CoZrSbO6 [P4_2nm], 600 K; r2SCAN+U; phonon thermal conductivity 4.3 W m⁻¹ K⁻¹; lattice thermal conductivity without isotope scattering 4.3 W m⁻¹ K⁻¹; phonon thermal conductivity for a grain size of 100 nm 3.5 W m⁻¹ K⁻¹; lattice thermal diffusivity (D_lat) 1.3 mm²/s; heat capacity at constant volume (C_v) 3.31 MJ/(m³ K); specific-heat-weighted anharmonic phonon linewidth in percent of frequency 4.5
CuRu2(P2O7)2 [P-1], at 600 K; r²SCAN; phonon thermal conductivity 2.2 W m⁻¹ K⁻¹; lattice thermal conductivity without isotope scattering 2.2 W m⁻¹ K⁻¹; phonon thermal conductivity for a grain size of 100 nm 1.9 W m⁻¹ K⁻¹; lattice thermal diffusivity (D_lat) 0.74 mm²/s; heat capacity at constant volume (C_v) 2.95 MJ/(m³ K); specific-heat-weighted anharmonic phonon linewidth in percent of frequency 4.8